DFT results

DFT-PBEsol predicts that a (001) film of LaPd₄Sn₆ (about 10 Å thick (on the ordered crystal's own axes), with Ge for the outermost Sn) (remark: doubtful) has a density of states within about 0.2 eV of the Fermi level of 0.381 states/eV per atom.